Calculated properties

HfFeCoSn (#216) / DFT (r2SCAN) / logarithmic volume derivative of the magnetic moment: 1.93 / K: 148 GPa